S on the Al site at the Σ11 (113)[1$\bar{1}$0] symmetric tilt grain boundary in L1_2 Al$_3$Sc (replacing the least crowded aluminum atom, one solute atom for every 1.11 nm²) was studied in r²SCAN (remark: not checked against measurements), where its energy of the segregated solute minus that of the solute on a substitutional site in bulk Al$_3$Sc equals -1.01 eV.